RPBE//rev-vdW-DF2 gives the reaction SiH3N(CH3)2* → SiH2N(CH3)2* + H* on Si-terminated Mo5Si3(110) (remark: no saddle was found on the path) an energy of the highest point on the proposed path relative to the adsorbed reactant of 0.00 eV and an E_a,app along the proposed path (gas-phase reactant as reference) of -0.54 eV.
r2SCAN gives an O atom (bonded to 1 In and 3 Zn; 3.31 Å from the defect) at an O vacancy holding one H (charge -1; as H on metal; the missing O was bonded to 2 In, 1 Ga and 1 Zn; nearest metals Ga at 1.8 Å, In at 1.9 Å, Zn at 2.6 Å, In at 3.0 Å and Ga at 3.6 Å) in amorphous phase of In-Ga-Zn-O with 1:3:2 cation stoichiometry (remark: such values missed their lab check; a learned potential made the glass; it may ionize in a larger cell; metals trap two of the electrons, and in HSE06 such forms are almost never as stable as charge +1) a NQCC C_Q for ¹⁷O of -3.18 MHz and a η_Q of 0.23.
DD-RSH-CAM gives a bismuth-on-tin substitution (BiSn) in ordered inverse spinel O4SnZn2 in P4_122, tetragonal (remark: a further charge may be stable; this method missed its lab check) a highest thermodynamically stable charge state of 1 e and a lowest stable charge state of -1 e.
one-shot HSE06 on r2SCAN+rVV10 orbitals and geometries gives an antipolar Pbca HfO2 (211) slab in vacuum (4 cation layers) (indices defined for lattice constants 10.0, 5.2, 5.0 Å, nothing adsorbed) (remark: not checked against measurements) a surface energy γ (mean of both faces) of 1.24 J m-2, an E_rel (reference: bulk monoclinic P21/c) of 489.3 meV per cation and a parent-crystal ΔE vs. bulk monoclinic (P21/c) of 56.9 meV per cation.
LAK on r2SCAN geometries predicts that a Ga atom (bonded to 4 O; 2.43 Å from the defect) at interstitial H (charge +1; as a hydroxyl; nearest metals Zn at 2.3 Å, Ga at 2.4 Å, Ga at 2.8 Å, Zn at 3.0 Å and Zn at 3.1 Å) in gallium zinc oxide (amorphous, 1 Ga per 2 Zn) (remark: such values missed their lab check; a learned potential made the glass; includes a lasting rearrangement of the glass) has a quadrupole interaction constant C_Q of the ⁷¹Ga nucleus of 25.5 MHz.
HSE06 gives a niobium-on-aluminum substitution (NbAl) in zinc blende AlAs (remark: less sure for a partly filled d or f shell) an E(+/0) - E_VBM of 0.69 eV and an E_CBM - E(+/0) of 1.40 eV.
BEEF-vdW on rev-vdW-DF2 geometries predicts that an ordered monolayer of the phosphonic acid C6H7O3P (R-PO(OH)2 → RPO3H* + ½ H2, R = phenyl) on pristine W(110) (3.54 × 10¹⁴ molecules/cm², 1 per cell) (remark: this kind of calculation missed its lab check; such changes were mostly too negative) has a work function shift relative to the uncoated surface of -2.18 eV.
rev-vdW-DF2 predicts that the reaction RhCl(CO)2* → RhCl(CO)* + CO* on Rh(111) has a Rh-C bond length in the transition state (breaking bond) of 2.51 angstrom, a modulus of the imaginary harmonic frequency of the transition structure on a rigid slab of 258 1/cm, a net charge on the adsorbate at the saddle point (Bader partitioning) of -0.56 e and a zero-point energy correction to the forward activation energy of -0.02 eV.